First-principles data

## tungsten carbide (WC) (space group P6̄m2, No. 187), unsupported nanowire of diameter 0.61 nm with its axis along [0001], made, W₄C₄ per period, 8 atoms in total
PBEsol on rescaled r2SCAN geometries results
remark: not checked against measurements; partly reconstructed from the ideal cut
energy per atom relative to the bulk crystal at 0 K: 1.560 eV atom⁻¹
(E − E_bulk)/A at 0 K (A the nominal surface area): 3.69 J/m²

## tetragonal (P42/nmc) Hf0.5Zr0.5O2 with Gd on 12.5% of the cation sites and compensating vacancies on 3.12% of the O sites, clamped to the polar phase's (001) plane at 0% biaxial strain, in its own lowest orientation, one quasi-random Hf14Zr14Gd4O62 cell
r2SCAN+rVV10 results
remark: the tetragonal cell is distorted, and is tetragonal only on average
average Z*_Born(Gd): 4.05 e
average Z*_Born(Hf): 5.24 e
average Z*_Born(Zr): 5.32 e
average Z*_Born(O): -2.65 e

## GaN(0001) with 0.75 ML OH + 0.25 ML H₂O on the surface Ga atoms, (dimethylamino)trimethylsilane adsorbed, cell footprint 1.05 nm², gas pressure set to 10 Pa
transition-state theory on optB88-vdW//r2SCAN+rVV10 results
remark: not checked against measurements; the polar slab has an unscreened field; the slab has a lower form
log10 of the equilibrium site occupancy (fraction of sites) by the intact molecule at 250 °C, neglecting reactions: -7.0

## amorphous SiO₂ with 4.1 OH/nm², reaction O-H* + O-Zr(C5H5)(NMe2)2* → (O)2Zr(C5H5)(NMe2)* + HNMe2 (later ligand exchange; following O-H* + ZrCp(NMe2)3 → O-Zr(C5H5)(NMe2)2* + HNMe2; the grafted Zr is bonded to one O of the surface), 1.45 nm² slab cell
HSE06-D3(BJ)//r2SCAN+rVV10 results
remark: not checked against measurements; one patch of a glass that a learned potential made
net reaction energy to the desorbed, separated products: 0.14 eV
reaction energy to the adsorbed products, before desorption: -0.38 eV
energy needed to release the adsorbed product into the gas phase: 0.52 eV